{"compound": "Al₃Sc", "space_group": "Pm3̄m, #221", "system": "L1_2 ordered cubic structure, compression along [110] under uniaxial stress (other components relaxed)", "method": "r²SCAN", "lateral strain in the [001] direction at 12% axial compression [%]": 2.1, "lateral strain in the [001] direction at 14% axial compression [%]": 2.5, "lateral strain in the [001] direction at 16% axial compression [%]": 2.8}
{"compound": "KTaO₃", "space_group": "Pm3̄m, #221", "system": "cubic perovskite, uniaxial tensile stress along [110], all other stress components zero", "method": "r²SCAN", "remark": "run without spin, though a magnetic state lies lower at the highest stress; past the first instability in r2SCAN", "lateral strain in the [001] direction at 1% elongation [%]": -0.1, "lateral strain in the [001] direction at 2.5% elongation [%]": -0.3, "lateral strain in the [001] direction at 5% elongation [%]": -0.5, "lateral strain in the [001] direction at 7.5% elongation [%]": -0.8, "lateral strain in the [001] direction at 10% elongation [%]": -1.0, "lateral strain in the [001] direction at 12.5% elongation [%]": -1.2}
{"compound": "Cu", "space_group": "Fm-3m", "system": "ordered alloy with Mo on 1 of 16 Cu sites, neutral Cu15Mo cell of symmetry Im-3m, in tension along [110], other stresses relaxed", "method": "r²SCAN", "remark": "run without spin, though a magnetic state lies lower at the highest stress", "lateral strain in the [001] direction at 8.1% elongation [%]": -8.7, "lateral strain in the [001] direction at 8.8% elongation [%]": -9.6, "lateral strain in the [001] direction at 10% elongation [%]": -11.9}
{"compound": "TiN", "space_group": "Fm3̄m, #225", "system": "ordered substitutional alloy with Si occupying 1/8 of the Ti sites, neutral Ti7SiN8 cell of symmetry Fm-3m, in tension along [100], other stresses relaxed", "method": "r²SCAN", "lateral strain normal to both the tensile axis and [010] at 1% elongation [%]": -0.2, "lateral strain normal to both the tensile axis and [010] at 2.5% elongation [%]": -0.4, "lateral strain normal to both the tensile axis and [010] at 5% elongation [%]": -0.8, "lateral strain normal to both the tensile axis and [010] at 7.5% elongation [%]": -1.2, "lateral strain normal to both the tensile axis and [010] at 10% elongation [%]": -1.5, "lateral strain normal to both the tensile axis and [010] at 12.5% elongation [%]": -1.8}
{"compound": "IrSi", "space_group": "Pnma, #62", "system": "structure type MnP, lattice parameters b < a < c, [010] tensile test under uniaxial stress conditions", "method": "r²SCAN", "lateral strain normal to both the tensile axis and [100] at 1% elongation [%]": -0.5, "lateral strain normal to both the tensile axis and [100] at 2.5% elongation [%]": -1.2, "lateral strain normal to both the tensile axis and [100] at 5% elongation [%]": -2.3, "lateral strain normal to both the tensile axis and [100] at 7.5% elongation [%]": -3.4, "lateral strain normal to both the tensile axis and [100] at 10% elongation [%]": -4.5, "lateral strain normal to both the tensile axis and [100] at 12.5% elongation [%]": -5.7}
{"compound": "NbC", "space_group": "Fm3̄m, #225", "system": "[111] tensile deformation with full transverse and shear relaxation", "method": "r²SCAN", "remark": "past the first instability in r2SCAN", "lateral strain in the [11̄0] direction at 27.5% elongation [%]": -5.2, "lateral strain in the [11̄0] direction at 30% elongation [%]": -5.8, "lateral strain in the [11̄0] direction at 32.5% elongation [%]": -6.4, "lateral strain in the [11̄0] direction at 35% elongation [%]": -7.0, "lateral strain in the [11̄0] direction at 37.5% elongation [%]": -7.7, "lateral strain in the [11̄0] direction at 40% elongation [%]": -8.6}
{"compound": "BaF2", "space_group": "Fm-3m", "system": "fluorite-type structure, in tension along [100], other stresses relaxed", "method": "r²SCAN", "lateral strain normal to both the tensile axis and [010] at 15% elongation [%]": -4.2}
{"compound": "AlP", "space_group": "F-43m", "system": "in tension along [100], other stresses relaxed", "method": "r²SCAN", "remark": "past the first instability in r2SCAN", "lateral strain in the [010] direction at 32.5% elongation [%]": -5.1, "lateral strain in the [010] direction at 35% elongation [%]": -5.3, "lateral strain in the [010] direction at 37.5% elongation [%]": -6.0, "lateral strain in the [010] direction at 40% elongation [%]": -7.0}